Computed values

[LDA] gold tungsten sulfide (Au2WS4) (space group #121): mean atomic volume = 21.5 A^3/atom
[r²SCAN] Zr-V-Mo-Ir compound Zr4VMo5Ir2 (space group #38): mean atomic volume = 17.6 A^3/atom